Computed values

We ran harmonic transition-state theory on RPBE//rev-vdW-DF2 on the reaction RhCp(CO)2* → RhCp(CO)* + CO* on Rh(111) precovered with 5.1 H per nm² (periodic surface cell of 1.57 square nanometres) (remark: may be too fast, as any rise to the separated fragments isn't counted) and found that its log10 of the forward rate constant in s⁻¹ (200 °C) is 12.0, its log10 of the forward rate constant in s⁻¹ (300 °C) is 12.1, its log10 of the forward rate constant in s⁻¹ (400 °C) is 12.2 and its log10 of the reaction probability per collision from the gas (300 °C, if the layer doesn't block it) is 0.0.

When SiH2N(C(CH3)(NCH(CH3)2))(CH(CH3)2)* → iPr-amd* + SiH2* on Cu(111) (iPr-amd: N,N'-diisopropylacetamidinate) is calculated with harmonic transition-state theory on RPBE//rev-vdW-DF2, the log10 of the forward rate constant in s⁻¹ (200 °C) is 0.7, the log10 of the forward rate constant in s⁻¹ (300 °C) is 2.7, the log10 of the forward rate constant in s⁻¹ (400 °C) is 4.1 and the log10 of the backward rate constant in s⁻¹ (300 °C, per site at unit coverages) is 7.9.

We ran harmonic transition-state theory on optB88-vdW//rev-vdW-DF2 on CH3CO* → CH3C* + O* on Ru(10-11) (remark: the same calculation in rev-vdW-DF2 missed its lab check on barriers) and found that its log10 of the forward rate constant in s⁻¹ (200 °C) is 7.7, its log10 of the forward rate constant in s⁻¹ (300 °C) is 8.6, its log10 of the forward rate constant in s⁻¹ (400 °C) is 9.3 and its log10 of the backward rate constant in s⁻¹ (300 °C, per site at unit coverages) is -1.9.

When the reaction of adsorbed MoO2Cl2 with adsorbed B to give adsorbed MoO2Cl and adsorbed BCl on Mo(110) pre-covered with 23.2 B atoms per nm² (periodic surface cell of 1.12 square nanometres) is calculated with harmonic transition-state theory on r2SCAN+rVV10//rev-vdW-DF2 (remark: the same calculation in rev-vdW-DF2 missed its lab check on clean surfaces' barriers; the barrier may be far too high, as the path may not begin at the reactant's lowest pose; may be too fast, as any rise to the separated fragments isn't counted), the log10 of the forward rate constant in s⁻¹ (200 °C, per site at unit coverages) is -12.2, the log10 of the forward rate constant in s⁻¹ (300 °C, per site at unit coverages) is -7.6 and the log10 of the forward rate constant in s⁻¹ (400 °C, per site at unit coverages) is -4.4.